First-principles data

AM05 predicts that TiFe2In (space group P4/mmm) (+−+− spin arrangement) has a net spin moment of 0.00 Bohr magnetons per atom. DFT-LDA gives WV2S2Se4 (space group P3m1) (spins ferromagnetic) a net spin moment of 0.15 Bohr magnetons per atom. r²SCAN-L gives Co7Ag (space group Fmm2) ((001)-plane biaxial strain: +3%) a net spin moment of 1.49 Bohr magnetons per atom. hybrid DFT (HSE06) gives Co2Ga2Se5 (space group P-3m1) (at 1.5 gigapascals) a net spin moment of 0.22 Bohr magnetons per atom. DFT (PBEsol) predicts that MgMnCo2 (space group R-3m) (at the lattice parameters of MgMnRh2) (remark: doubtful) has a net spin moment of 0.00 Bohr magnetons per atom. DFT (r2SCAN) predicts that CoPd3 (space group P6_3/mmc) has a net spin moment of 0.79 Bohr magnetons per atom. In the lab, CoPd3 (phase not stated) shows a saturation moment per atom of 0.85 μB (extrapolated to 0 K and infinite field, magnetic induction). DFT (PBEsol) gives Zr2VFe3 (space group R-3m) (++− spin pattern) a net spin moment of 0.00 Bohr magnetons per atom. SCAN+rVV10 predicts that HfFeSb (space group P63mc) has a net spin moment of 0.40 Bohr magnetons per atom. AM05 predicts that NpPd2Si2 (space group I4/mmm) (remark: not the ground state) has a net spin moment of 0.73 Bohr magnetons per atom. DFT (PBEsol) gives CrNi7 (space group P4/mmm) a net spin moment of 0.00 Bohr magnetons per atom. hybrid DFT (HSE06) gives Fe3Al2Ga (space group P-3m1) a net spin moment of 1.07 Bohr magnetons per atom. DFT (PBEsol) gives VFeNi2 (space group P4/mmm) (-0.5% biaxial strain in the (001) plane) (remark: doubtful) a net spin moment of 0.22 Bohr magnetons per atom.